Computed values

TaRuSn2O6 [Pmm2, #25] by PBEsol → formation enthalpy -1.65 eV/atom
LiI [Fm-3m] by MACE-MPA-0 (machine-learned potential) → longitudinal wave velocity of the polycrystalline aggregate 2.979 km s⁻¹, v_t (polycrystal) 1.740 km s⁻¹, Debye temperature derived from elastic moduli 189.8 K; vs experimental value: longitudinal speed of sound = 2.85 km/s (298 K), transverse speed of sound = 1.609 km/s (NaCl structure, polycrystal, derived from elastic constants and density, VRH average), Debye temperature = 179.8 K (rock salt, single crystal, 295 K, from elastic constants, from Hill average velocities, ultrasonic pulse)
GeTeO4 [Cmmm, #65], in the ZrTeO4 lattice by LDA (remark: doubtful: the gap is so narrow that the bands may be crossed or inverted) → calculated E_gap 0.13 eV
SnCdSe2 [P-6m2, #187] by r2SCAN+rVV10 → formation enthalpy -0.33 eV/atom
MnCo3Fe4 [Im-3m, #229] by r2SCAN+rVV10 → mean atomic volume 11.4 A^3/atom
NbK3O8 [I-42m, #121], under biaxial strain of +2% in the (110) plane by PBEsol → mean atomic volume 15.3 A^3/atom
CsCl-type MnPt by SevenNet-l3i5 (machine-learned potential) (remark: not the ground state) → formation enthalpy -0.39 eV/atom
Zn5S3Se2 [R3m] by PBE → hole conductivity effective mass (directional harmonic mean) 0.332 m0